crystal & space group & experiment & functional & result \\
\hline
trigonal Ti$_2$GeO$_6$ & P-31m & - & r2SCAN+U+rVV10 & calculated density 5.02 g/cm3; energy above the convex hull of competing phases 132 meV per atom \\
baddeleyite-type NbON & - & - & r²SCAN & calculated density 6.35 g/cm3; energy above the convex hull of competing phases -68 meV per atom; cohesive energy per atom 6.68 eV per atom \\
triclinic Y$_2$MoO$_3$(SeO$_3$)$_3$ & P-1 & - & r²SCAN & calculated density 4.92 g/cm3; energy above the convex hull of competing phases -20 meV per atom; cohesive energy per atom 5.15 eV per atom \\
Li18PdTa17O36 & P3m1 & - & r²SCAN & calculated density 9.37 g/cm3; energy above the convex hull of competing phases 68 meV per atom; cohesive energy per atom 6.27 eV per atom \\
orthorhombic Zr$_3$InN & Cmcm & - & r²SCAN & calculated density 7.21 g/cm3; energy above the convex hull of competing phases -52 meV per atom; cohesive energy per atom 5.91 eV per atom; DOS(E$_F$) 0.48 per eV per atom \\
GaIrO4 & I41md & - & r²SCAN & calculated density 8.75 g/cm3; energy above the convex hull of competing phases -6 meV per atom; cohesive energy per atom 4.91 eV per atom; DOS(E$_F$) 0.13 per eV per atom \\
monoclinic Pd$_8$Au$_2$Hg & C2/m & - & r²SCAN & calculated density 13.80 g/cm3; energy above the convex hull of competing phases 3 meV per atom; cohesive energy per atom 3.75 eV per atom; DOS(E$_F$) 1.11 per eV per atom \\
triclinic Pb$_{15}$Zr$_{16}$RuO$_{48}$ & P1 & - & r²SCAN & calculated density 7.73 g/cm3; energy above the convex hull of competing phases 59 meV per atom; cohesive energy per atom 6.13 eV per atom \\
monoclinic BaPbI$_4$ & C2/m & - & r2SCAN+rVV10 & calculated density 5.04 g/cm3; energy above the convex hull of competing phases 61 meV per atom; cohesive energy per atom 3.21 eV per atom \\
monoclinic HfZr$_5$C$_6$ & C2/m & - & revTPSS & calculated density 7.61 g/cm3; DOS(E$_F$) 0.15 per eV per atom \\
monoclinic Sr$_{16}$YSc$_{15}$O$_{40}$ & Cm & - & r²SCAN & calculated density 4.43 g/cm3; energy above the convex hull of competing phases 76 meV per atom; cohesive energy per atom 6.28 eV per atom \\
monoclinic CuSi$_2$P$_3$ & Cc & - & r2SCAN+rVV10 & calculated density 3.32 g/cm3; energy above the convex hull of competing phases -103 meV per atom; cohesive energy per atom 4.34 eV per atom \\
monoclinic Gd$_{24}$Ga$_7$BO$_{48}$ & Cm & - & r²SCAN & calculated density 7.62 g/cm3; energy above the convex hull of competing phases 14 meV per atom; cohesive energy per atom 6.59 eV per atom \\
rhombohedral CdIn$_4$Sb$_4$Se & R3m & - & r2SCAN+rVV10 & calculated density 5.62 g/cm3; energy above the convex hull of competing phases 20 meV per atom; cohesive energy per atom 2.85 eV per atom; DOS(E$_F$) 0.00 per eV per atom \\
Mg & Fm-3m & Mg (P63/mmc): density 1.738 g/cm³ (at STP); Mg (hexagonal, P63/mmc): cohesive energy 1.51 eV per atom & r2SCAN+rVV10 & calculated density 1.78 g/cm3; energy above the convex hull of competing phases 19 meV per atom; cohesive energy per atom 1.80 eV per atom; DOS(E$_F$) 0.43 per eV per atom \\
tetragonal HgGa$_4$As$_4$S & I-4 & - & r²SCAN & calculated density 5.77 g/cm3; energy above the convex hull of competing phases 62 meV per atom; cohesive energy per atom 2.99 eV per atom \\
trigonal KNb$_6$S$_8$ & P-3 & - & r²SCAN & calculated density 5.12 g/cm3; energy above the convex hull of competing phases -61 meV per atom; cohesive energy per atom 5.56 eV per atom; DOS(E$_F$) 0.14 per eV per atom \\
Nb2Fe3Co & P63/mmc & - & r²SCAN & calculated density 8.41 g/cm3; energy above the convex hull of competing phases 51 meV per atom; cohesive energy per atom 5.30 eV per atom; DOS(E$_F$) 1.12 per eV per atom \\
cubic AcTiO$_3$ & Pm-3m & - & r²SCAN & calculated density 8.40 g/cm3; energy above the convex hull of competing phases 5 meV per atom; cohesive energy per atom 6.85 eV per atom; DOS(E$_F$) 0.35 per eV per atom \\
Ta$_2$GaC MAX phase & - & density 13.05 g/cm³ (theoretical density from lattice parameters) & r2SCAN+rVV10 & calculated density 13.10 g/cm3; energy above the convex hull of competing phases -7 meV per atom; cohesive energy per atom 7.45 eV per atom; DOS(E$_F$) 0.37 per eV per atom \\
monoclinic Bi$_4$Te$_5$Se & Cm & - & r2SCAN+rVV10 & calculated density 7.57 g/cm3; energy above the convex hull of competing phases 17 meV per atom; cohesive energy per atom 2.83 eV per atom \\
L11 PdAg & R-3m & - & r²SCAN & calculated density 11.15 g/cm3; energy above the convex hull of competing phases -8 meV per atom; cohesive energy per atom 3.56 eV per atom; DOS(E$_F$) 0.48 per eV per atom \\
rhombohedral LaAuO$_2$ & R-3m & - & r²SCAN & calculated density 7.88 g/cm3; energy above the convex hull of competing phases 62 meV per atom; cohesive energy per atom 5.63 eV per atom \\
Bi8Se3 & R-3m & - & r2SCAN+D4 & calculated density 8.81 g/cm3; energy above the convex hull of competing phases 8 meV per atom; DOS(E$_F$) 0.06 per eV per atom \\